iron cobaltite (Co2FeO4) [Imma, orthorhombic] by r2SCAN+U -> r2SCAN+U BTE phonon MFP at 50% thermal conductivity accumulation at 300 K 189.6 nm, four-phonon scattering fraction for heat-carrying modes at 300 K from the Boltzmann transport equation with r2SCAN+U 3.4 %, relative increase in r²SCAN+U κph at T = 300 K with isotope scattering switched off 0.19 %